{"formula": "wurtzite GaN with F replacing N at the 180° domain wall on (101̄0)", "case": "IDB* zigzag inversion boundary, net charge +2 on the defect, defect density on the wall 1 per 99 Å²", "xc": "r²SCAN on r²SCAN+rVV10 geometries", "remark": "not checked against measurements; uncorrected for its images' field, which can attract the wall", "E_bind (defect–wall, positive when attractive) [eV]": 0.353, "unsigned energy difference of the defect between the two domains [eV]": 0.000}
{"formula": "the gas-phase dissociative ionization e⁻ + RuI2 → RuI⁺ + I + 2 e⁻", "xc": "ωB97M-V//ωB97X-D3(BJ)", "remark": "not checked against measurements; includes a large, rough spin-orbit shift", "thermochemical threshold at 0 K [eV]": 10.45}
{"formula": "gaseous Zr(CH2Ph)Cl3", "case": "name: (benzyl)trichlorozirconium", "xc": "binary-encounter-Bethe (BEB) theory on Hartree-Fock orbitals with an ωB97M-V threshold", "remark": "not checked against measurements; Hartree-Fock's electronic state may differ from DFT's", "electron-impact total ionization cross section (TICS) at 10 eV [Å²]": 0.283, "electron-impact total ionization cross section (TICS) at 12 eV [Å²]": 0.995, "electron-impact total ionization cross section (TICS) at 15 eV [Å²]": 3.74, "electron-impact total ionization cross section (TICS) at 20 eV [Å²]": 9.86, "electron-impact total ionization cross section (TICS) at 30 eV [Å²]": 18.4, "electron-impact total ionization cross section (TICS) at 50 eV [Å²]": 25.6}
{"formula": "HI adsorbed on Si-terminated CoSi2(111)", "xc": "r²SCAN+rVV10//rev-vdW-DF2", "remark": "the same calculation in rev-vdW-DF2 missed its lab check on binding energies; some starts fell apart, so it may be short-lived", "adsorption free energy in the harmonic approximation at 200 °C and 10 Pa [eV]": 0.77, "adsorption free energy in the harmonic approximation at 300 °C and 10 Pa [eV]": 0.98, "adsorption free energy in the harmonic approximation at 400 °C and 10 Pa [eV]": 1.18}